Computed values

Within r2SCAN+rVV10, the YRh2Ge2 (1 0 0) surface in No. 139 (d_slab = 6.1 Å) is found to have a surface energy γ of 2.01 J m-2.

Within PBEsol, the (010) surface of Ba2Bi3 in Immm (7.8 Å film) is found to have an E_vac − EF of 3.89 eV.

A (0 0 1)-oriented surface of ruthenium (Ru) in No. 225 (d_slab = 15.2 Å) was studied in PBEsol, where its E_vac − EF equals 5.09 eV. When Ru (P63/mmc) is measured, the work function is 5.52 eV ((001) face, macroscopic work function).

Within r2SCAN+rVV10, Na3AsSe3 in No. 198 (remark: doubtful: it includes the strain energy of another functional's geometry) is found to have a formation energy per atom of -0.95 eV/atom.

A neutral native tantalum interstitial in M'-yttrium tantalate (vs. pure elements, 24 atoms/cell) was studied in PBE, where its defect formation energy equals 4.62 eV.

A neutral Si vacancy (next to 4 Co) in Co2NiSi6 in I4/mmm (45-atom cell, from the pure elements) was studied in PBE+rVV10L (remark: doubtful: it includes the strain energy of another functional's geometry), where its defect formation energy equals 2.45 eV.

Within vdW-DF, a boron-for-silicon substitution (site 5 of 5) in Ge3Si5 in No. 1 (site fraction 1/20) (remark: doubtful: it includes the strain energy of another functional's geometry) is found to have a substitution energy of 0.79 eV.

Within PBE+D3, Al2AsBi in No. 156 (remark: doubtful: it includes the strain energy of another functional's geometry) is found to have a formation energy per atom of -0.11 eV/atom.

The (101) surface of RhPb2 in I4/mcm (11.0 Å film) was studied in PBEsol, where its surface energy γ equals 0.72 J m-2.

Within HSE06@PBE, AlIn3O6 in No. 146 is found to have a calculated band gap Eg of 3.06 eV.

Within PBEsol, the Ti4CN3 (11-20) surface in No. 166 (d_slab = 6.0 Å) is found to have a density of states within about 0.2 eV of the Fermi energy of 0.499 states/eV per atom.

The (001) surface of Cu2Sb-type MnAlGe in P4/nmm (5.8 Å film) was studied in LDA (remark: doubtful), where its density of states within about 0.2 eV of the Fermi energy equals 0.573 states/eV per atom and its near-EF spin polarization equals 0.69 %.